DFT (r2SCAN) predicts that CO2 [P42/mnm] (remark: doubtful) has a hole eff. mass (directional harmonic avg.) of 3.050 m_e.
r2SCAN+D3(BJ) predicts that S5SeSn2Ti [Cm] (remark: doubtful) has a hole eff. mass (directional harmonic avg.) of 0.418 m_e.
N12 gives Na2ZnSiS4 [Pc] a hole eff. mass (directional harmonic avg.) of 1.673 m_e.
DFT (r2SCAN) gives dialuminum triselenide [Pna21] (ε = +1.6% along [100], all other strain components zero) a hole eff. mass (directional harmonic avg.) of 0.386 m_e, an E_strained − E_unstrained of 1.799 meV per atom and a uniaxial stress (+ tensile, − compressive) of 1.673 GPa.